Simulation summary

According to PBE0-D3(BJ)//ωB97X-D3(BJ), gaseous Ti(NMe2) (name: (dimethylamido)titanium) (remark: not checked against measurements) has an anion vertical detachment energy of 0.59 eV.
At the PBE0-D3(BJ)//ωB97X-D3(BJ) level, gaseous AlCl2(dmp) (name: dichloro(3-dimethylaminopropyl)aluminium) (remark: not checked against measurements; the ion is at best metastable) shows an anion vertical detachment energy of 1.52 eV.
According to B2GP-PLYP-D3(BJ)//ωB97X-D3(BJ), gaseous RuO2(OH) (name: hydroxodioxoruthenium) (remark: not checked against measurements; spin-contaminated; an electronic state is unsure) has an anion vertical detachment energy of 3.68 eV.
According to PBE0-D3(BJ)//ωB97X-D3(BJ), gaseous GaH3(NMe3) (name: trihydrido(trimethylamine)gallium) (remark: not checked against measurements; the ion is at best metastable) has a vertical photodetachment energy of the anion (loosely associated fragments) of 1.08 eV.